Formula & Symmetry & Case & Method & Result \\
\hline
Al$_{4}$Sr & I4/mmm & +3% uniaxial strain along [001], other dimensions held & PBE & strain energy E$_{s}$ 7.094 meV per atom; uniaxial stress (+ tensile, − compressive) 3.293 GPa \\
AlNi$_{2}$PtIr$_{4}$ & R-3m & - & WC & theoretical E$_{g}$ 0.00 eV \\
Mo$_{2}$WSi$_{6}$ & C222 & +0.8% uniaxial strain along [010] & PET-OMAD-S+D3(BJ) (machine-learned potential) & strain energy E$_{s}$ 0.998 meV per atom; uniaxial stress (+ tensile, − compressive) 3.005 GPa \\
In8SeSTe6 & Cmm2 & at 1.5 GPa & PBE & cell parameter a 7.040 Å; b-axis length 11.76 Å; unit-cell parameter c 11.76 Å; density 6.122 g/cc; average nearest-neighbour interatomic distance 2.908 Å; shortest In–X distance (X in the first shell) 2.519 Å \\